Within r2SCAN ΔSCF on r2SCAN+rVV10 geometries, an Al atom (in C4H10Al; bonded to 2 C, and to O of the surface) of reacted AlEt3 (split into C4H10Al (on O) and C2H5 (on Si)) on amorphous SiO2 surface at a coverage of 4.1 Si-CH3 groups per nm² (coverage = 0.69/nm2) (remark: not checked against measurements; one small patch, and a learned potential made the glass; other products may be lower) is found to have a core-level Al 2p3/2 binding-energy shift (relative to Al bonded to 3 C in gaseous AlEt3) of 0.22 eV, an initial-state part of the Al 2p3/2 shift (relative to Al bonded to 3 C in gaseous AlEt3) of 0.74 eV and a final-state (screening) part of the Al 2p3/2 shift (relative to Al bonded to 3 C in gaseous AlEt3) of -0.52 eV. Zr_B in Al7BN8 (Cm) (chemically ordered alloy) was studied in r2SCAN (remark: the spin is unsure), where its unpaired electrons (charge +1) equals 0.0, its unpaired electrons (charge 0) equals 1, its unpaired electrons (charge -1) equals 0.0 and its local moment on the Zr atom (charge 0, in its PAW sphere) equals 0.56 μB. An O atom (neighbours Zn at 1.91 Å (which has 4 O), Zn at 1.95 Å (3 O), Zn at 2.05 Å (4 O), In at 2.23 Å (5 O); 2.68 Å from the defect) at an O vacancy (charge 0; the missing O was bonded to 2 In, 1 Ga and 1 Zn; nearest metals Ga at 1.6 Å, In at 1.9 Å, Zn at 2.0 Å, In at 2.3 Å and In at 3.6 Å) in amorphous InGaZnO4 (cooled at 270 K/ps) was studied in LAK with a full core hole on r2SCAN geometries (remark: such values missed their lab check; a learned potential made the glass), where its shift of the onset of the O K-edge absorption (relative to the same atom without the defect) equals -0.07 eV and its shift of the centroid of the O K-edge absorption (relative to the same atom without the defect) equals -0.05 eV. Within HSE06, Ru_i in zinc-blende AlAs (remark: a lower state may be missing; less sure for a partly filled d or f shell; this method missed its lab check) is found to have a transition level above valence band (+2/+1) of 0.47 eV, a transition level below conduction band (+2/+1) of 1.62 eV, a transition level above valence band (+1/0) of 0.98 eV and a transition level below conduction band (+1/0) of 1.11 eV. Within HSE06 ΔSCF on r2SCAN geometries, the As_Ga–H_i pair in zinc-blende GaAs (F-43m) (charge -1, atom: Ga with 4 As at 2.41 to 2.48 Å, 4.5 Å from the defect) (remark: such values missed their lab check, which had only other elements; one k-point can split like atoms by about 0.3 eV) is found to have a core-level Ga 2p binding-energy shift (relative to the perfect crystal) of -0.37 eV. one N atom replacing one O atom in amorphous In-Zn oxide (In:Zn atomic ratio 1:3) (mean value over the sites) was studied in HISS (remark: a learned potential made the glass; not checked against measurements, and a related check on crystals missed; a single hole may be bound too weakly), where its effective correlation energy U equals -0.03 eV. S trapped at a vacancy of Al in RuAl (Pm-3m) (S coordinated by 8 Ru and 6 Al) was studied in r2SCAN, where its vibrational energy ħω of S in the fixed host (lowest of three modes) equals 26 meV, its vibrational energy ħω of S in the fixed host (middle of three modes) equals 26 meV and its vibrational energy ħω of S in the fixed host (highest of three modes) equals 26 meV. In on B's site in cubic BAs (F-43m) (neutral, 1e20 defects/cm³) was studied in HSE06 (partly with r2SCAN force constants) + T-matrix and Boltzmann transport (remark: the same calculation in r2SCAN missed its lab check; from a small supercell, whose images affect the defect strongly), where its reduction of the lattice thermal conductivity at 300 K equals 92 % and its added thermal resistivity at 300 K equals 6.6 m K/kW. a parallel bilayer of PtSe2 on HfS2 midway between AbC AbC and AbC BcA stacking (stacking listed bottom to top, anions in uppercase, layers strained to a common in-plane lattice constant) was studied in LDA (remark: not checked against measurements), where its energy relative to AbC AbC stacking equals 30.75 meV per unit cell, its interlayer spacing between the facing atomic planes equals 2.986 Å and its electrostatic potential step (vacuum above minus below) equals 56.5 mV. Within harmonic transition-state theory on r2SCAN+rVV10//rev-vdW-DF2, AlI4* → AlI3* + I* on Al/Sc-terminated Al3Sc(111) (remark: the same calculation in rev-vdW-DF2 missed its lab check on barriers; further bonds break past the saddle) is found to have a log10 of the forward rate constant in s⁻¹ (200 °C) of 10.1, a log10 of the forward rate constant in s⁻¹ (300 °C) of 10.5, a log10 of the forward rate constant in s⁻¹ (400 °C) of 10.8 and a log10 of the backward rate constant in s⁻¹ (300 °C, per site at unit coverages) of 0.7. Within ωB97M-V//ωB97X-D3(BJ), gaseous VI4⁺ (cation of: vanadium tetraiodide) is found to have a ground-state spin multiplicity of 1. Within ωB97X-D3(BJ), gaseous ScCl3(CO)⁺ (doublet, cation of: carbonyltrichloroscandium) is found to have a zero-point energy of 0.294 eV, a lowest harmonic wavenumber of 25 cm-1 and a highest harmonic wavenumber of 2363 cm-1. Within PBEsol (partly with r2SCAN force constants) + T-matrix and Boltzmann transport, Mo_Si in 4H-SiC (polytype 4H, cubic (k) Si site, charge state +2, N_def = 1E20 cm^-3, direction-averaged, carrier scattering of phonons omitted) (remark: the same calculation in r2SCAN missed its lab check on dopants that give free carriers; the defect's scattering is probably a little low; from a small supercell, whose images affect the defect strongly) is found to have a lattice thermal conductivity at 200 K of 244 W/(m K), a lattice thermal conductivity at 400 K of 116 W/(m K) and a lattice thermal conductivity at 600 K of 81.0 W/(m K). the gas-phase ligand exchange RhCl(PF3)2 + SiH2Cl2 → RhH(PF3)2 + SiHCl3 was studied in PBE0-D3(BJ)//ωB97X-D3(BJ) (remark: not checked against measurements), where its transition-state enthalpy at 298 K (relative to the separated reactants, singlet path, step 1 of 2) equals -65.3 kJ/mol. Ga on Mg's site in MgO (Fm-3m) (in its lowest form at each charge) was studied in r2SCAN (remark: not checked against measurements), where its relaxation volume (charge +1, Fermi level at the valence band top) equals -0.4 Å³, its relaxation volume (charge +1, Fermi level at the conduction band bottom) equals 9.4 Å³, its slope of the formation energy with tensile biaxial strain in the (001) plane (charge +1, Fermi level at the valence band top) equals 6 meV/% and its slope of the formation energy with tensile strain under uniaxial stress along [110] (charge +1, Fermi level at the valence band top) equals 3 meV/%. Within r2SCAN+rVV10 on rescaled rev-vdW-DF2 geometries, C in place of one Co atom 2.1 Å below the Al/Co-terminated CoAl(110) surface (C relaxes off the site) (remark: the same calculation in rev-vdW-DF2 missed its lab check on pure metals; the slab may have a lower magnetic state) is found to have a substitution energy (C taken from gaseous CH4 minus 2 H2, Co returned to ferromagnetic solid Co) of 3.87 eV and a segregation energy (from the like site 4.1 Å deep, negative if this site is favored) of -1.90 eV. Within harmonic transition-state theory on r2SCAN+rVV10//rev-vdW-DF2, SiHSiH* → 2 SiH* on Mo(321) (remark: the same calculation in rev-vdW-DF2 missed its lab check on barriers) is found to have a log10 of the forward rate constant in s⁻¹ (200 °C) of 7.2, a log10 of the forward rate constant in s⁻¹ (300 °C) of 8.2, a log10 of the forward rate constant in s⁻¹ (400 °C) of 9.0 and a log10 of the backward rate constant in s⁻¹ (300 °C, per site at unit coverages) of 5.9. Within PBEsol ΔSCF on r2SCAN+rVV10 geometries, an N atom (in C4H13HfN2; bonded to 2 C and Hf) of the adsorbed product of the step O-Hf(NMe2)3* → O-HfH(NMe2)2* + MeN=CH2 (earlier: Hf(NMe2)4 binds at O-H and loses NMe2 as HNMe2) on hydroxylated monoclinic HfO2(-111), with 2.3 terminal OH and 2.3 bridging OH per nm² (coverage 0.76 per nm²) (remark: not checked against measurements; the product may have lower forms) is found to have a core-level N 1s binding-energy shift (relative to N bonded to 2 C and Hf in gaseous Hf(NMe2)4) of -0.28 eV. A Ti atom (bonded to 4 N) of gaseous tetrakis(dimethylamido)titanium (Ti(NMe2)4) (gas phase, single molecule) was studied in RPBE ΔSCF on r2SCAN+rVV10 geometries (remark: less sure for a transition metal in a compound), where its core-level Ti 2p3/2 binding-energy shift (relative to Ti bonded to 4 Cl in gaseous TiCl4) equals -4.20 eV. V_N in wurtzite GaN (net magnetization 0 μB (q = +1), 1 μB (q = 0)) was studied in r2SCAN (remark: one charge would lose its carrier to a band; such barriers missed their lab check, and real ones can be far lower), where its classical capture barrier from the configuration-coordinate curves (electron capture at charge +1) equals 0.21 eV and its classical capture barrier from the configuration-coordinate curves (hole capture at charge 0) equals 1.12 eV. Within r2SCAN on HSE06 geometries, Cu_C in C (Fd-3m) (charge -2, spin 1/2, about Cs symmetry, nucleus: C with 4 C at 1.53 to 1.55 Å, 3.96 Å from the atom with the most spin, mean of 2 alike) (remark: in a test radical the isotropic part was over 25% off the all-electron value) is found to have an isotropic ¹³C hyperfine coupling a of 27.5 MHz and an axial ¹³C hyperfine coupling b (A∥ = a + 2b) of 3.07 MHz. the solute GeCl2(OH)-OGeH3 in liquid H2O (prior to attack on the bond marked by the dash) was studied in B3LYP-D4/C-PCM, where its Ge-O distance (bond to the leaving group) equals 1.736 Å. SiClI3(ads) → SiClI2(ads) + I(ads) on Si-terminated C54-phase TiSi2(111) was studied in harmonic transition-state theory on optB88-vdW//rev-vdW-DF2 (remark: the same calculation in rev-vdW-DF2 missed its lab check on barriers), where its log10 of the forward rate constant in s⁻¹ (200 °C) equals 11.4, its log10 of the forward rate constant in s⁻¹ (300 °C) equals 11.7, its log10 of the forward rate constant in s⁻¹ (400 °C) equals 11.9, its log10 of the backward rate constant in s⁻¹ (300 °C, per site at unit coverages) equals 1.2 and its log10 of the reaction probability per collision from the gas (300 °C) equals 0.0. The reaction Si-C + HBr → Si-Br + H-C of one molecule with one Si-C bond in hydrogenated amorphous silicon carbonitride (SiCN:H) with 39% H (modelled as Si36N22C28H54) (at one 1.92 Å bond picked for a low transition state, with the attacked Si bonded to 2 N and 2 C, and the leaving C to 1 H and 3 Si at angles of 93°, 102° and 146° to the bond, in the product) was studied in r2SCAN+rVV10 (remark: the glass is a bond-switching model), where its Bader charge of the attacked Si equals 2.84 e, its Bader charge of the leaving C equals -1.39 e, its Bader charge of the molecule's Br equals -0.69 e and its Bader charge of the transferred H equals -0.02 e.